Calculations on NiAs-type IrSn with BEEF-vdW yield a lowest optical phonon at the zone centre (negative if imaginary) of 94.28 cm⁻¹. With GGA-PBEsol, we obtain for Cd2 La1 S3 (space group P-3m1, trigonal) a lowest optical phonon at the zone centre (negative if imaginary) of 58.54 cm⁻¹. With SevenNet-0 (machine-learned potential), we obtain for Al2 As5 Ga2 In1 (space group I-4m2, tetragonal) (-1.5% uniaxial strain along [110]) a lowest optical phonon at the zone centre (negative if imaginary) of 49.20 cm⁻¹. With PET-OMAD-S (machine-learned potential), we obtain for C1 Mo2 Si1 (space group P63/mmc, hexagonal) (on the lattice of Ti2CSi) a lowest optical phonon at the zone centre (negative if imaginary) of 79.70 cm⁻¹.